Calculated properties

| Crystal | Symmetry | Case | Functional | Remark | Result |
|---|---|---|---|---|---|
| cubic diamond (C) | - | under biaxial strain of +0.5% in the (111) plane | non-SCC DFTB (tight binding) | - | energy relative to the unstrained cell 1.189 meV/atom; mean in-plane stress, positive in tension 6.621 GPa |
| antiferrodistortive SrTiO<sub>3</sub> | - | -3% biaxial (001) strain at constant perpendicular cell length | DFT-LDA | - | energy relative to the unstrained cell 32.11 meV/atom; mean in-plane stress, positive in tension -16.00 GPa |
| WMoO<sub>6</sub> | No. 99 | -1.5% biaxial (001) strain at constant perpendicular cell length | PET-MAD-S 1.6 (machine-learned potential) | - | energy relative to the unstrained cell 8.677 meV/atom; mean in-plane stress, positive in tension -6.739 GPa |
| CoNi3Si8 | Pm-3m | -0.5% biaxial strain in the (111) plane | GFN1-xTB (tight binding) | - | energy relative to the unstrained cell 0.255 meV/atom; mean in-plane stress, positive in tension -0.672 GPa |
| TiTaWCo<sub>9</sub> | No. 156 | uniaxial strain ∥ [0001]: -2.4% | EAM (force field) | - | energy relative to the unstrained cell 6.160 meV/atom; uniaxial stress, positive in tension -6.585 GPa |
| In<sub>3</sub>GaP<sub>3</sub>As | No. 25 | under biaxial strain of +2.4% in the (001) plane | GGA-PBEsol | - | energy relative to the unstrained cell 7.537 meV/atom; mean in-plane stress, positive in tension 2.074 GPa |
| Hf5N5O2 | C2/m | -1.5% uniaxial strain along [010], other dimensions held | MACE-MPA-0 (machine-learned potential) | - | energy relative to the unstrained cell 4.002 meV/atom; uniaxial stress, positive in tension -7.519 GPa |
| In<sub>5</sub>GaP<sub>6</sub> | No. 115 | uniaxial strain ∥ [001]: +2% | GGA-PBE | - | energy relative to the unstrained cell 1.935 meV/atom; uniaxial stress, positive in tension 1.252 GPa |
| Mg2TiGeO6 | R3 | +0.5% biaxial strain in the (0001) plane | MACE-MPA-0 (machine-learned potential) | - | energy relative to the unstrained cell 0.648 meV/atom; mean in-plane stress, positive in tension 1.975 GPa |
| FeGa<sub>3</sub> | No. 136 | +2.4% biaxial (001) strain at constant perpendicular cell length | r²SCAN | - | energy relative to the unstrained cell 14.78 meV/atom; mean in-plane stress, positive in tension 6.192 GPa |
| Zn<sub>3</sub>InAlO<sub>6</sub> | No. 160 | uniaxial strain ∥ [1-100]: -3.6% | GGA-PBEsol | - | energy relative to the unstrained cell 6.989 meV/atom; uniaxial stress, positive in tension -5.087 GPa |
| CdZnTeSe | No. 160 | +1.2% shear, axes [1-100] and [0001] | PBE+D3(BJ) | doubtful: it includes the strain energy of another functional's geometry | energy relative to the unstrained cell 0.184 meV/atom |
| Cs<sub>2</sub>PbSnI<sub>6</sub> | No. 83 | -3% biaxial (001) strain at constant perpendicular cell length | PET-OMAD-S (machine-learned potential) | - | energy relative to the unstrained cell 10.44 meV/atom; mean in-plane stress, positive in tension -1.331 GPa |
| Mo4SSe3Te4 | P3m1 | -0.8% biaxial strain in the (0001) plane | PBE+D3(BJ) | - | energy relative to the unstrained cell 1.968 meV/atom; mean in-plane stress, positive in tension -1.646 GPa |
| LaBrCl<sub>2</sub> | No. 6 | uniaxial strain ∥ [100]: +1.5% | SevenNet-0 (machine-learned potential) | - | energy relative to the unstrained cell 0.540 meV/atom; uniaxial stress, positive in tension 0.386 GPa |
| chloromagnesite (MgCl<sub>2</sub>) | - | under biaxial strain of +2.4% in the (0001) plane | PBE+D2 | - | energy relative to the unstrained cell 6.372 meV/atom; mean in-plane stress, positive in tension 1.788 GPa |
| GaAlN<sub>2</sub> | No. 156 | +6.75% shear, axes [11-20] and [1-100] | MACE-MPA-0 (machine-learned potential) | - | energy relative to the unstrained cell 16.87 meV/atom; shear stress 7.252 GPa |
| CuCd | Pm-3m | +1.5% biaxial strain in the (001) plane | optB88-vdW | doubtful | energy relative to the unstrained cell 1.749 meV/atom |
| Ge<sub>5</sub>Si | No. 44 | +1.5% biaxial (001) strain at constant perpendicular cell length | PET-OMAD-S (machine-learned potential) | - | energy relative to the unstrained cell 4.747 meV/atom; mean in-plane stress, positive in tension 2.204 GPa |
| In<sub>2</sub>Ga<sub>2</sub>P<sub>3</sub>As | No. 25 | uniaxial strain ∥ [100]: +1% | PET-OMAD-S (machine-learned potential) | - | energy relative to the unstrained cell 0.659 meV/atom; uniaxial stress, positive in tension 0.906 GPa |
| Hg4SSeTe2 | P3m1 | +2.4% uniaxial strain along [0001] | GGA-PBE | - | energy relative to the unstrained cell 2.979 meV/atom; uniaxial stress, positive in tension 1.238 GPa |
| LiBaB<sub>3</sub>S<sub>6</sub> | No. 9 | under biaxial strain of +1% in the (001) plane | GGA-PBE | - | energy relative to the unstrained cell 0.611 meV/atom; mean in-plane stress, positive in tension 0.423 GPa |
| α-LiH<sub>2</sub>N | No. 82 | under biaxial strain of -4.5% in the (110) plane | r2SCAN+D4 | - | energy relative to the unstrained cell 7.118 meV/atom; mean in-plane stress, positive in tension -3.481 GPa |
| TaSi5C6 | P3m1 | -2.4% biaxial strain in the (11-20) plane | PET-OMat-S (machine-learned potential) | - | energy relative to the unstrained cell 20.19 meV/atom; mean in-plane stress, positive in tension -12.43 GPa |
| Sn<sub>2</sub>GeSe<sub>3</sub> | No. 164 | under biaxial strain of +3% in the (10-10) plane | PET-OMAD-S (machine-learned potential) | - | energy relative to the unstrained cell 9.865 meV/atom; mean in-plane stress, positive in tension 2.136 GPa |
| rutile SnO<sub>2</sub> | No. 136 | under uniaxial strain of -3% in the [001] direction, other dimensions fixed | rigid-ion Morse (force field) | - | energy relative to the unstrained cell 14.98 meV/atom; uniaxial stress, positive in tension -13.71 GPa |
| InP | - | under biaxial strain of -0.5% in the (001) plane | Vashishta (force field) | - | energy relative to the unstrained cell 0.379 meV/atom; mean in-plane stress, positive in tension -0.483 GPa |
| HfSiC<sub>2</sub> | No. 156 | +2.25% shear, axes [1-100] and [0001] | GGA-PBE | - | energy relative to the unstrained cell 0.363 meV/atom; shear stress 0.402 GPa |
| MgCdZn2O4 | R3m | +2.25% biaxial strain in the (11-20) plane, other dimensions held | GGA-PBEsol | - | energy relative to the unstrained cell 10.14 meV/atom; mean in-plane stress, positive in tension 6.048 GPa |
| 2H-PbI<sub>2</sub> | No. 164 | under biaxial strain of -2.25% in the (0001) plane | DFT-LDA | - | energy relative to the unstrained cell 3.799 meV/atom; mean in-plane stress, positive in tension -0.708 GPa |
| Ba2TiSnO6 | P4/mmm | +2% biaxial strain in the (001) plane | PET-OMAD-S (machine-learned potential) | - | energy relative to the unstrained cell 9.843 meV/atom; mean in-plane stress, positive in tension 5.697 GPa |
| CdI2-type SnSe<sub>2</sub> | - | +2.4% biaxial (0001) strain at constant perpendicular cell length | revPBE+D3(BJ) | - | energy relative to the unstrained cell 11.60 meV/atom; mean in-plane stress, positive in tension 3.008 GPa |